Calculated properties

Calculations on the neutral O vacancy (next to 1 Os) in monoclinic Ca2OsInO6 (P21/c, no. 14) (vs. pure elements, 40 atoms/cell) with HSE (remark: not the ground state; doubtful: it includes the strain energy of another functional's geometry) yield a formation energy of 4.53 eV.
With r²SCAN, we obtain for cubic MgLaCuZn (110) (F-43m, no. 216) (7.3 Å thin film) a work function of 3.12 eV.
With vdW-DF2, we obtain for monoclinic Na4Al2Sc2Te3Se5 (Cm, no. 8) (remark: doubtful: it includes the strain energy of another functional's geometry) an energy of mixing from Na2AlScTe4 and Na2AlScSe4 in the P2/m structure of 21.92 meV/atom.
With r2SCAN-L, we obtain for orthorhombic BaSrNiO4 (Cmcm, no. 63) a magnetic moment of 0.08 μB/atom.